Calculated properties

DFT (PBEsol) predicts that Co2FeNi2Pt5 (space group P4/mmm, tetragonal) has a bulk modulus of 249 GPa. PET-OMat-S (machine-learned potential) gives Al2AsCuSe2 (space group I-4m2, tetragonal) a bulk modulus of 65 GPa. DFT (PBEsol) gives Al3AsGaSb3 (space group P3m1, trigonal) a bulk modulus of 55 GPa. DFT (r2SCAN) predicts that GeLa2SiZn6 (space group Amm2, orthorhombic) has a bulk modulus of 83 GPa. DFT (r2SCAN) gives cubic BaO3Zr (space group Pm-3m, cubic) a bulk modulus of 163 GPa. MACE-MPA-0 (machine-learned potential) gives SrRh2O6 (space group P-31m) a bulk modulus of 81 GPa. DFT (PBEsol) gives CaRu2GeAs (space group I4mm) a bulk modulus of 121 GPa. DFT (r2SCAN) predicts that AuCu2Lu4Pd (space group Pm, monoclinic) has a bulk modulus of 91 GPa. rVV10 predicts that AlGa3Sn4Te4 (space group Pm, monoclinic) has a bulk modulus of 27 GPa. hybrid DFT (HSE06) gives Al4O12Sc3Y (space group Pm, monoclinic) a bulk modulus of 224 GPa. PET-OMat-S (machine-learned potential) predicts that Ag3AuSb4Te4 (space group Cm, monoclinic) has a bulk modulus of 29 GPa. MACE-MPA-0 (machine-learned potential) predicts that Al5Cu3Ir2 (space group C2/m, monoclinic) has a bulk modulus of 122 GPa.